Computed values

Task: estimate the GGA-PBEsol result for Hf2VN3 (hafnium vanadium nitride) (Immm) (FM).
Answer: density of electronic states g(E) within roughly 0.4 eV on either side of the Fermi level 0.458 states/eV per atom, spin polarization around the Fermi energy 17.87 % and largest local spin magnetic moment μ_spin 0.972 μB

Q: What does GGA-PBEsol give for B6N5Sb (Cm)?
A: The density of electronic states g(E) within roughly 0.4 eV on either side of the Fermi level is 0.152 states/eV per atom.

Q: What does r²SCAN give for pentaniobium trisilicide (Nb5Si3) (P6_3/mcm)?
A: The density of electronic states g(E) within roughly 0.4 eV on either side of the Fermi level is 0.641 states/eV per atom.

Q: What does DFT-LDA give for ordered Ta0.5Nb1.5VN3 (P3m1) (under biaxial strain of +0.75% in the (0001) plane)?
A: The density of electronic states g(E) within roughly 0.4 eV on either side of the Fermi level is 0.193 states/eV per atom.

Q: What does GGA-PBEsol give for ordered W0.75Mo0.25ZrSi2 (Pm)?
A: The density of electronic states g(E) within roughly 0.4 eV on either side of the Fermi level is 0.583 states/eV per atom.

Task: estimate the GGA-PBE result for ZrNbRu2Si2 (zirconium niobium ruthenium silicide) (Pm) (-1% [100] uniaxial strain).
Answer: density of electronic states g(E) within roughly 0.4 eV on either side of the Fermi level 0.622 states/eV per atom, E(ε) − E(0) 1.030 meV per atom and uniaxial stress (tension positive) -2.131 GPa

Task: estimate the r²SCAN result for HfZr3Ru2N6 (P-3m1).
Answer: density of electronic states g(E) within roughly 0.4 eV on either side of the Fermi level 0.414 states/eV per atom

Q: What does r2SCAN+rVV10 give for VW2NbS8 (Pmm2)?
A: The density of electronic states g(E) within roughly 0.4 eV on either side of the Fermi level is 0.175 states/eV per atom and the spin polarization around the Fermi energy is -33.16 %.

Q: What does DFT-LDA give for ordered Mo0.5W0.5FeGa2Ge2 (I-42m)?
A: The density of electronic states g(E) within roughly 0.4 eV on either side of the Fermi level is 0.734 states/eV per atom, the spin polarization around the Fermi energy is -20.74 % and the largest local spin magnetic moment μ_spin is 1.462 μB.

Task: estimate the r²SCAN result for ordered Ta0.375Nb0.625N (P3m1) (uniaxial strain ∥ [0001]: +1.5%, transverse dimensions constant).
Answer: density of electronic states g(E) within roughly 0.4 eV on either side of the Fermi level 0.071 states/eV per atom, E(ε) − E(0) 5.907 meV per atom and uniaxial stress (tension positive) 11.91 GPa

Task: estimate the DFT-LDA result for ZrTa2C3 (zirconium tantalum carbide) (Immm).
Answer: density of electronic states g(E) within roughly 0.4 eV on either side of the Fermi level 0.295 states/eV per atom

Q: What does DFT-LDA give for Re1 S2 Se2 Ti1 (Pm)?
A: The density of electronic states g(E) within roughly 0.4 eV on either side of the Fermi level is 0.488 states/eV per atom.